Calculated properties

Formula; System; Functional; Remark; Sites stable in the +2 charge state, as a share of all sites [%]
oxygen vacancy in 4:1:1 amorphous In-Sn-Zn oxide (In:Sn:Zn cation ratio); over 21 sampled electron-trap-capable sites, EC − EF = 0 eV; HSE06; "a learned potential made the glass; not checked against measurements"; 100